Relaxed structures from a DFT study of the gas-phase insertion RhH(CO)4 + SiHCl → Rh(SiH2Cl)(CO)4

They can include metastable forms and fragments. Learned potentials proposed many of the starting structures.

A free molecule (4 C, 1 Cl, 2 H, 4 O, 1 Rh and 1 Si atoms, singlet), relaxed in ωB97X-D3(BJ):
13
pbc="F F F"
Rh -0.087 0.575 0.208
C -0.485 2.437 0.791
O -0.712 3.497 1.122
C 1.501 0.333 1.308
O 2.431 0.176 1.945
C -1.782 -0.208 0.799
O -2.76 -0.673 1.144
C 0.128 0.981 -1.697
O 0.259 1.208 -2.803
Si 0.401 -1.641 -0.475
H 0.358 -2.606 0.65
H 1.725 -1.756 -1.134
Cl -0.978 -2.324 -1.858

The reactants' complex (4 C, 1 Cl, 2 H, 4 O, 1 Rh and 1 Si atoms, singlet), relaxed in ωB97X-D3(BJ):
13
pbc="F F F"
Rh 0.246 -0.37 -0.346
C -1.479 -0.275 -1.225
O -2.461 -0.303 -1.792
C 1.52 -0.865 -1.854
O 2.202 -1.2 -2.691
C 1.273 -0.816 1.259
O 1.873 -1.141 2.162
C 0.547 1.626 -0.307
O 0.693 2.745 -0.307
H -0.135 -1.891 -0.242
Si -1.534 -0.012 1.754
H -2.333 0.944 0.872
Cl -0.412 1.558 2.717
